Computed values

| Crystal | Symmetry | System | Functional | Remark | Result |
|---|---|---|---|---|---|
| monoclinic NiPtBi₄ | P2/m, monoclinic | - | r2SCAN+rVV10 | - | electric field gradient (EFG) V_zz at platinum nuclei -6.12 ×10²¹ V/m²; EFG asymmetry parameter η at the Pt site 0.51 |
| rhombohedral NaHg₆F₁₂ | R-3, rhombohedral | - | r2SCAN meta-GGA | - | electric field gradient (EFG) V_zz at mercury nuclei 5.92 ×10²¹ V/m²; EFG asymmetry parameter η at the Hg site 0.74 |
| monoclinic AgCuF₄ | P2₁/c, monoclinic | - | r2SCAN meta-GGA | - | rms vibrational amplitude of F in the a direction at 298 K 0.126 Å; RMS atomic displacement (F, b axis, 298 K) 0.133 Å; u_rms,∥c(F, 298 K) 0.140 Å |
| orthorhombic Mg₈B₅N₁₀I | Imma, orthorhombic | V_Mg center, Wyckoff position 8i (0.2, 0.25, 0.03) | DD-RSH-CAM | - | (0/+) donor level above the valence band 1.96 eV; (0/+) donor level below the conduction band 3.41 eV; (-/0) acceptor level above the valence band 2.18 eV; (-/0) acceptor level below the conduction band 3.19 eV |
| trigonal Ge₂Sb₂Se₅ | P-3m1, trigonal | - | r2SCAN+SOC | The undoped crystal's own electrons and holes change the coefficient by 10 μV/K or more up to 10¹⁸ per cm³ at 600 K and up to 10¹⁹ at 900 K, and the second set's often at heavier doping and lower temperature too. Those values hang on the gap, and on giving electrons and holes the same relaxation time. r2SCAN usually makes a gap too narrow. HSE06 gives these bands a gap of 0.38 eV | intrinsic Seebeck coefficient at 300 K with DOS scattering 27 uV/K; intrinsic Seebeck coefficient at 600 K with DOS scattering -2 uV/K |
| cubic TiVRu₂ | Fm-3m, cubic | - | r2SCAN+SOC | - | local orbital moment on V for spin quantisation along the c axis 0.002 Bohr magnetons |
| monoclinic Cu₂CdGeSe₃S | Cm, monoclinic | - | r2SCAN meta-GGA | - | rms vibrational amplitude of S in the a direction at 298 K 0.098 Å; RMS atomic displacement (S, b axis, 298 K) 0.106 Å; u_rms,∥c(S, 298 K) 0.094 Å |
| orthorhombic CsLaCdTe₃ | Cmcm, orthorhombic | - | r2SCAN+SOC | - | intrinsic Seebeck coefficient at 900 K -147 uV/K |